DFT results

Calculations on Fe2CoPt6Ni3 (space group C2/m) with PBEsol+DMFT yield a maximum dynamically screened moment of a d shell in the paramagnetic state of 2.857 μB and a largest instantaneous d-shell moment m_inst of 3.020 μB.

Calculations on InGaAlVAs4 (space group Pm) ([100] axis strained uniaxially by +2.4%) with PBEsol+DMFT yield a maximum dynamically screened moment of a d shell in the paramagnetic state of 2.217 μB and a largest instantaneous d-shell moment m_inst of 2.580 μB.

With PBEsol+DMFT, we obtain for NiCo3 intermetallic (space group Pm-3m) (lattice parameters set to MoCo3 values) a maximum dynamically screened moment of a d shell in the paramagnetic state of 1.141 μB, a largest instantaneous d-shell moment m_inst of 1.726 μB and a quasiparticle mass enhancement factor m*/m_b of 3.085.

Calculations on the cobalt aluminum silicide Co2AlSi (space group Fm-3m) with PBEsol+DMFT yield a maximum dynamically screened moment of a d shell in the paramagnetic state of 0.302 μB, a largest instantaneous d-shell moment m_inst of 1.320 μB and a quasiparticle mass enhancement factor m*/m_b of 1.602.

Calculations on the tantalum vanadium molybdenum oxide TaV2MoO6 (space group R3) with PBEsol+DMFT yield a maximum dynamically screened moment of a d shell in the paramagnetic state of 2.767 μB and a largest instantaneous d-shell moment m_inst of 2.897 μB.

With PBEsol+DMFT, we obtain for Ti2W5 intermetallic (space group R-3m) a maximum dynamically screened moment of a d shell in the paramagnetic state of 0.123 μB, a largest instantaneous d-shell moment m_inst of 1.589 μB and a quasiparticle mass enhancement factor m*/m_b of 1.046.

Calculations on WPd2 intermetallic (space group Immm) ((001) in-plane biaxial strain of +1%) with PBEsol+DMFT yield a maximum dynamically screened moment of a d shell in the paramagnetic state of 0.019 μB, a largest instantaneous d-shell moment m_inst of 0.810 μB and a quasiparticle mass enhancement factor m*/m_b of 1.020.

Calculations on the barium manganese antimonide BaMn2Sb2 (space group I4/mmm) ([100] axis strained uniaxially by +3%) with PBEsol+DMFT (remark: not the ground state) yield a maximum dynamically screened moment of a d shell in the paramagnetic state of 3.554 μB and a largest instantaneous d-shell moment m_inst of 3.682 μB.